zinc-blende BP (space group F-43m), Cu on B's site, charge -2, no free-carrier scattering, 1e20 defects/cm³ by r²SCAN + T-matrix and Boltzmann transport (remark: this method missed its lab check on dopants that give free carriers) => κL (300 K, defect mass perturbation only) 186 W m-1 K-1, lattice thermal conductivity at 300 K with defect scattering from force-constant changes only 269 W m-1 K-1
3C-SiC, Co at an interstitial site (Co_i), defect charge +1, spin moment 2 μB, concentration 1·10²⁰ cm⁻³, neglecting scattering by free electrons and holes by r²SCAN + T-matrix and Boltzmann transport (remark: this method missed its lab check on dopants that give free carriers; the defect's scattering is probably a little low; leaves out scattering by the defect's spin or reorientation; may not be converged in the phonon mesh) => lattice thermal conductivity at 300 K with defect scattering from force-constant changes only (defect mass neglected) 280 W m-1 K-1
diamond-cubic Ge (space group Fd-3m, no. 227), substitutional Mn (Mn_Ge), neutral charge state, spin magnetic moment 3 μB by r²SCAN + T-matrix and Boltzmann transport (remark: this method missed its lab check; leaves out scattering by the defect's spin or reorientation) => lattice thermal conductivity (LTC) with 1 × 10^17 defects/cm^3 at T = 300 K 60.2 W m-1 K-1, κL at 300 K with 1 × 10¹⁸ defects/cm³ 58.7 W m-1 K-1, κ_lat(300 K) at a defect concentration of 1×10¹⁹ cm⁻³ 50.1 W m-1 K-1, κ_latt(300 K) at a defect concentration of 1×10²⁰ cm⁻³ 29.4 W m-1 K-1, κ_lat(300 K) at a defect concentration of 1×10²¹ cm⁻³ 10.9 W m-1 K-1
zinc blende BN, Zn at an interstitial site (Zn_i), neutral charge state by r²SCAN + T-matrix and Boltzmann transport (remark: this method missed its lab check; rough, as it's largely extrapolated to long waves) => κ_lat(300 K) at a defect concentration of 1×10²¹ cm⁻³ 60.4 W m-1 K-1